Fe6Ge2P in P-62m by DFT (PBE) -> net magnetic moment μ 1.29 μB/atom
Ac2MgSb4 in Pm by r2SCAN+rVV10 -> net magnetic moment μ 0.00 μB/atom
LaThTaO6 in Cc by r2SCAN meta-GGA -> net magnetic moment μ 0.00 μB/atom
NiRhO3 in R-3 by r2SCAN meta-GGA -> net magnetic moment μ 0.20 μB/atom
Zr6RhSn2 in P-62m by r2SCAN meta-GGA -> net magnetic moment μ 0.00 μB/atom
Li3Mo3O8 in R3m by r2SCAN meta-GGA -> net magnetic moment μ 0.00 μB/atom
Ba4AlSbO8 in Cmmm by r2SCAN meta-GGA -> net magnetic moment μ 0.00 μB/atom
KAu in P63/mmc by r2SCAN meta-GGA -> net magnetic moment μ 0.00 μB/atom
Na2PtGa in P63/mmc by r2SCAN+rVV10 -> net magnetic moment μ 0.00 μB/atom
Mn3Rh2Ir2 in I4/mmm by DFT (PBE) -> net magnetic moment μ 0.00 μB/atom
MgMoO3(SeO3) in P213 by r2SCAN+U -> net magnetic moment μ 0.00 μB/atom
Ca5Si2N6 in C2/m by r2SCAN meta-GGA -> net magnetic moment μ 0.00 μB/atom
Na2Pd3Pb4 in P6/mmm by r2SCAN meta-GGA -> net magnetic moment μ 0.00 μB/atom
Cu3Mg4HfO12 in Im-3 by r2SCAN meta-GGA (remark: the magnetic order is undecided) -> net magnetic moment μ 0.15 μB/atom
MnCrMoO6 in P42nm by r2SCAN+U -> net magnetic moment μ 0.78 μB/atom
C15 ZrZn2 in Fd-3m by DFT (PBE) -> net magnetic moment μ 0.29 μB/atom; vs experiment: saturation moment per atom 0.04 μB (ground state)